Calculated properties

| compound | space group | system | method | remark | defect formation enthalpy ΔH_f [eV] |
|---|---|---|---|---|---|
| orthorhombic ReTa3Se8 | #44 | neutral Re-on-Ta antisite (site 2 of 2), supercell size: 24 atoms, reference: pure elements | LDA | doubtful: it includes the strain energy of another functional's geometry | 0.8 |